Simulation summary

* tetragonal Hf2Mo3N5 in I4/mmm: DFT (PBEsol) crystallographic density D_x 11.25 g cm⁻³, average nearest-neighbour interatomic distance 2.133 angstrom, cell parameter a 3.086 angstrom, c-axis length 22.15 angstrom, Mo-site bond length averaged over the 6 nearest neighbours 2.209 angstrom
* tetragonal Zn7S5Se2 in I-4m2: DFT (PBEsol) crystallographic density D_x 4.590 g cm⁻³, average nearest-neighbour interatomic distance 2.341 angstrom, cell parameter a 3.844 angstrom, c-axis length 37.99 angstrom, Zn-site bond length averaged over the 4 nearest neighbours 2.353 angstrom
* rhombohedral ZnTiCSe in R3m: DFT (PBE) crystallographic density D_x 4.696 g cm⁻³, average nearest-neighbour interatomic distance 2.076 angstrom, cell parameter a 3.683 angstrom, c-axis length 18.44 angstrom, Se-site bond length averaged over the 4 nearest neighbours 2.552 angstrom
* trigonal Ta2Te in P-3m1: DFT-LDA crystallographic density D_x 14.05 g cm⁻³, average nearest-neighbour interatomic distance 2.807 angstrom, cell parameter a 3.241 angstrom, c-axis length 19.08 angstrom, average distance from the Ta site to the atoms in its nearest-neighbour shell 2.802 angstrom